Calculated properties

## Co1 Cu6 Ni3 Pt2 (Cm)
EAM (force field) results
transverse speed of sound in a polycrystal: 2.215 km/s
elastic Debye temperature: 326.9 K

## Fr2SnI4 (I4/mmm), (100) surface, 15.3 Å film
MS0 results
remark: doubtful: it includes the strain energy of another functional's geometry
surface energy: 0.06 J/m2

## (010)-oriented Pb1 Sn5 Te6 surface (C2/m), film thickness 13.4 Å
DFT-HSE06 results
electron affinity: 3.96 eV

## (001)-oriented Cs1 Ga1 Hg2 Se4 surface (I222), film thickness 4.6 Å
DFT-PBEsol results
ionization potential: 5.52 eV